DFT results

- ordered Mg0.75Zn0.25Rh [R-3m, no. 166]: r²SCAN worst-axis resistivity scaling figure of merit ρ_0 × λ 9.76 ×10⁻¹⁶ Ω m²
- intermetallic Ca2Cu4InSn3 [P-4m2, no. 115]: r²SCAN worst-axis resistivity scaling figure of merit ρ_0 × λ 15.8 ×10⁻¹⁶ Ω m²